DFT results

At the DFT (PBE) level, Si2CGe [Pmn21] shows a D(E) averaged from about 0.4 eV below to about 0.4 eV above EF of 0.175 states/eV per atom.
At the vdW-DF level, Br substituting for S (site 3 of 3) in NbWS3Se [P3m1] (16.7% Br) shows a D(E) averaged from about 0.4 eV below to about 0.4 eV above EF of 0.588 states/eV per atom.
At the DFT-LDA level, the Mg_Mn defect in CuMnO2 [C2/m, monoclinic] (1 in 9) (remark: not the ground state) shows a D(E) averaged from about 0.4 eV below to about 0.4 eV above EF of 0.385 states/eV per atom, a spin polarization ratio near the Fermi energy of 29.37 %, a cell spin magnetic moment of 30.62 μ_B and a largest single-site spin moment (m_max) of 3.570 μ_B.
According to vdW-DF-cx, the neutral Cu_Al defect (next to 9 Al and 3 Cu) in CuAl3 [C2/m, monoclinic] (48-atom cell) has a D(E) averaged from about 0.4 eV below to about 0.4 eV above EF of 0.339 states/eV per atom.
According to DFT (PBEsol), the Ni_W defect in bcc W (1 in 32) has a D(E) averaged from about 0.4 eV below to about 0.4 eV above EF of 0.542 states/eV per atom.
According to LAK, PbSiGe2 [Pmm2, orthorhombic] has a D(E) averaged from about 0.4 eV below to about 0.4 eV above EF of 0.045 states/eV per atom.
According to rev-vdW-DF2, As substituting for Se (next to 3 Hf) in HfTaSe4 [P-3m1] (1 in 16) has a D(E) averaged from about 0.4 eV below to about 0.4 eV above EF of 0.384 states/eV per atom.
At the DFT (PBEsol) level, the Zn_Al defect in W2AlGaB2 [C2, monoclinic] (1 in 5) shows a D(E) averaged from about 0.4 eV below to about 0.4 eV above EF of 0.202 states/eV per atom.